DFT results

Compound  Space group  Case  Theory  Electronic density of states near the Fermi level (within about 0.4 eV) [states/eV per atom]
TiSnS2TeSe  P3m1  2 + 2 superlattice  rev-vdW-DF2  0.351